crystal & case & theory & remark & percent change in the distance between cation planes 1 and 2 with respect to the bulk (counting from the positively polarized surface) [%] & percent change in the distance between cation planes 2 and 3 with respect to the bulk (counting from the positively polarized surface) [%] & percent change in the distance between cation planes 3 and 4 with respect to the bulk (counting from the positively polarized surface) [%] & percent change in the distance between cation planes 4 and 5 with respect to the bulk (counting from the positively polarized surface) [%] \\
\hline
unsupported c-HfO2(111) film (P-43m, 5 cation layers) & at -6% biaxial strain, bare, held to its symmetry & r2SCAN+rVV10 & this method missed its lab check; keeps its phase only while its symmetry is held & -4.8 & -2.2 & -2.3 & -2.5 \\